{"formula": "acetic acid attack in water that cleaves the Si–O bond of a Si(OH)3-OSi(OH)3 cluster used to model SiO2", "case": "3 additional explicit H₂O, etchant at 1 mol L⁻¹, associative reaction path", "xc": "ωB97M-V/C-PCM//B3LYP-D4", "remark": "this method missed its lab check; the change with temperature is unreliable", "log10 of the Eyring rate per bond in s⁻¹ (80 °C, 1 mol/L of etchant)": 0.4}
{"formula": "InP", "case": "Pt_In defect, charge state -1, free-carrier scattering neglected", "xc": "r²SCAN + T-matrix and Boltzmann transport", "remark": "this method missed its lab check on dopants that give free carriers; the defect's scattering is probably a little low; rough, as its electronic state depends on the k-points", "threshold defect concentration (lowering the lattice thermal conductivity at 300 K by 10%) [cm⁻³]": 1.1e+18, "threshold defect concentration (lowering the lattice thermal conductivity at 300 K by 50%) [cm⁻³]": 2.3e+19}
{"formula": "α-cristobalite SiO2(101) with 4.9 F per nm²", "case": "etch step (*O)3SiF + CH3F(g) → (*O)2SiF2 + *OCH3 (CH3F breaking the Si-O back bond), 1.63 nm² cell", "xc": "HSE06-D3(BJ)//r²SCAN+rVV10", "remark": "r2SCAN+rVV10 missed its lab check on barriers", "activation barrier (from the adsorbed state) [eV]": 2.92, "transition-state energy (relative to the separated reactants) [eV]": 2.69, "reverse barrier [eV]": 2.43, "overall barrier (largest rise from any state to a later one) [eV]": 2.92}
{"formula": "bare (110) face of molybdenum", "case": "Mo(CO)6 adsorbed on a full inhibitor layer of ethanethiol (bound by EtSH → C2H5S* + ½ H2; 5.9 per nm²), less one molecule per cell,, slab cell with a surface area of 1.54 nm²", "xc": "rev-vdW-DF2//r²SCAN+rVV10", "remark": "not checked against measurements", "molecular adsorption energy (negative if bound) [eV]": -0.08}
{"formula": "gas-phase dissociation SiH2(thf) → SiH2 + THF", "case": "thf: tetrahydrofuran", "xc": "B2GP-PLYP-D3(BJ)//ωB97X-D3(BJ)", "remark": "not checked against measurements", "bond dissociation energy at 0 K [eV]": 0.96}
{"formula": "monoclinic HfO2", "case": "In_Hf defect, charge +1, spin 1, about C1 symmetry, nucleus: Hf with 7 O at 2.07 to 2.19 Å, 3.7 Å from the atom with the most spin", "xc": "r²SCAN on HSE06 geometries", "remark": "a lower, rearranged state exists; the isotropic part lacks core polarization", "isotropic ¹⁷⁷Hf hyperfine coupling a [MHz]": -10.8, "axial ¹⁷⁷Hf hyperfine coupling b (A∥ = a + 2b) [MHz]": 0.35}
{"formula": "amorphous oxide with a metal composition of In:Ga:Zn = 2:1:1", "case": "Ga atom (bonded to 4 O; 3.55 Å from the defect) at an O vacancy holding one H (charge +1; as H on metal; the missing O was bonded to 2 Ga and 1 Zn; nearest metals Ga at 1.8 Å, Zn at 1.9 Å, Ga at 2.6 Å, Ga at 2.7 Å and Ga at 3.7 Å)", "xc": "DFT (r2SCAN)", "remark": "not checked against measurements; a learned potential made the glass; without the cell's charged background, about 0.2 eV higher per unit of positive charge; with the core hole its sign may differ", "initial-state Ga 1s binding-energy shift (relative to its element's mean in the defect-free film) [eV]": -0.04, "initial-state Ga 1s binding-energy shift (relative to the same atom without the defect) [eV]": -0.02}
{"formula": "bilayer of H-WSTe (Te-W-S from the bottom) on WSe2 in AbA BcB stacking", "case": "registry given bottom first, anions in caps, strained to a shared lattice constant a", "xc": "rev-vdW-DF2 with spin-orbit coupling", "remark": "not checked against measurements", "theoretical band gap [eV]": 0.74}
{"formula": "the gas-phase dissociative ionization e⁻ + InMe(NiPr2) → InMe⁺ + NiPr2 + 2 e⁻", "xc": "PBE0-D3(BJ)//ωB97X-D3(BJ)", "remark": "not checked against measurements", "thermochemical threshold energy at 0 K [eV]": 8.29}
{"formula": "Hf(MeCp)2Me(OMe) adsorbed on hydroxylated α-Al2O3(0001), with 15.3 bridging OH per nm²", "case": "molecular adsorption, coverage 0.73 nm⁻²", "xc": "r²SCAN+rVV10", "net Bader charge on the adsorbate [e]": 0.00, "vacuum level shift on adsorption [eV]": 0.11}
{"formula": "Ge-H oxidation of GeH3-H by CH3COOOH(aq)", "case": "one-step oxidation pathway at c_etchant = 1 M, model with 3 additional explicit H₂O", "xc": "LC-ωPBE-D3(BJ)/SMD//B3LYP-D4", "remark": "this method missed its lab check; the change with temperature is unreliable; B3LYP-D4 and ωB97M-V disagree, so the saddle may be misplaced; ωB97M-V's barriers for Ge and SiGe are far above those from measured etch rates", "log10 of the Eyring rate per bond in s⁻¹ (80 °C, 1 mol/L of etchant)": -11.4}
{"formula": "amorphous In-Ga-Zn oxide (In:Ga:Zn = 4:1:1)", "case": "In atom (neighbours O at 2.10, 2.11, 2.11, 2.20 and 2.35 Å; nearest metal In at 3.08 Å; 2.36 Å from the defect) at an O vacancy (charge +1; the missing O was bonded to 1 In, 1 Ga and 2 Zn; nearest metals Ga at 1.7 Å, Zn at 2.3 Å, In at 2.4 Å, Zn at 2.5 Å and Zn at 3.3 Å)", "xc": "HSE06 on r²SCAN geometries", "remark": "a learned potential made the glass; it may ionize in a larger cell; this form is never the stable one in HSE06", "net s spin on the atom (in its PAW sphere) [electrons]": 0.016, "net p spin on the atom (in its PAW sphere) [electrons]": 0.019, "net d spin on the atom (in its PAW sphere) [electrons]": 0.007}